* corundum-type titanium(III) oxide (R$\bar{3}$c, No. 167): DFT-PBE (remark: doubtful: it includes the strain energy of another functional's geometry) heat of formation -2.90 eV/atom; vs expt.: formation enthalpy -1520.9 kJ/mol (β, 298 K)
* Mo$_{3}$S$_{4}$Se$_{2}$, I incorporated on the S sublattice (site 3 of 4) in a sheet, 1 of 12 replaced: PBE0@PBE theoretical highest occupied to lowest unoccupied eigenvalue gap 1.380 eV, net spin magnetization integrated over the cell 1 μ_B, maximum spin magnetic moment on a single atom 0.500 μ_B
* HfSeTe (P3m1, No. 156), free-standing 2D crystal, number of layers: 1: PET-OMat-S (machine-learned potential) (remark: doubtful: it includes the strain energy of another functional's geometry) heat of formation -1.08 eV/atom
* InAlN2 (P3m1), (11-20) surface, 8.3 Å film: DFT-PBE electron affinity χ 4.41 eV
* Ga4TeSe2S (P3m1), Ge substituting for Ga (site 3 of 4), 1 in 16: DFT (LDA) (remark: doubtful) net spin magnetization integrated over the cell 0.136 μ_B, maximum spin magnetic moment on a single atom 0.023 μ_B
* niobium carbide (P6$_{3}$/mmc, No. 194), neutral interstitial O atom, 36-atom simulation cell, Nb-rich chemical potentials: DFT-PBE ΔE$_{f}$ 1.18 eV
* ordered Ga$_{0.2}$Al$_{0.8}$P (Cm, No. 8), neutral P monovacancy (site 2 of 5), supercell size: 30 atoms: PBE0 theoretical largest E$_{g}$ near the Fermi energy 1.052 eV, theoretical highest occupied to lowest unoccupied eigenvalue gap 0.000 eV, maximum spin magnetic moment on a single atom 0.151 μ_B
* SnSi3Ge4 (Pm), neutral Ge vacancy (next to 3 Ge and 1 Si), 32-atom cell: AM05 theoretical highest occupied to lowest unoccupied eigenvalue gap 0.000 eV